{"formula": "Pmc21 InGaN2(100) [wurtzite (11-20)] on C2/m Al2O3(100)", "xc": "r2SCAN+rVV10 with HSE06 band edges", "band offset VBM(InGaN2) − VBM(Al2O3) [eV]": 1.47, "band offset CBM(InGaN2) − CBM(Al2O3) [eV]": -3.58}
{"formula": "LaPO4(001) with a Cr(110) overlayer", "xc": "r2SCAN+rVV10", "film–substrate separation [Å]": 1.58}
{"formula": "tetragonal TiAl3(001) grown on cubic Co2MnSi(211), fit 3", "xc": "r2SCAN+rVV10", "ideal work of separation (W_sep) [J m-2]": 4.06, "closest atomic contact across the interface [Å]": 2.26}
{"formula": "TlIn3Se4", "sg": "I422", "xc": "hybrid DFT (HSE06)", "calculated Eg [eV]": 0.75}
{"formula": "CrB-type NiB(010)/rhombohedral BaSnF6(11-20) interface", "xc": "r2SCAN+rVV10 with HSE06 band edges", "remark": "this method failed a lab check: a barrier's change between two metals on one substrate", "ΦBn [eV]": 1.44, "ΦBp [eV]": 6.31}
{"formula": "hexagonal Re(0001) grown on ferroelectric orthorhombic ZrO2(110)", "xc": "r2SCAN+rVV10", "remark": "this method failed a lab check: work of separation", "ideal work of separation (W_sep) [J m-2]": 1.99}
{"formula": "rock-salt MgO(100) on top of matlockite-type PbBrF(001)", "xc": "r2SCAN+rVV10 with HSE06 band edges", "band offset VBM(MgO) − VBM(PbBrF) [eV]": 1.29, "band offset CBM(MgO) − CBM(PbBrF) [eV]": 4.72}
{"formula": "hexagonal Re(0001)/trigonal BaMg2Sb2(0001) interface", "xc": "r2SCAN+rVV10 with HSE06 band edges", "remark": "this method failed a lab check: a barrier's change between two metals on one substrate", "ΦBn [eV]": 0.144, "ΦBp [eV]": 1.02}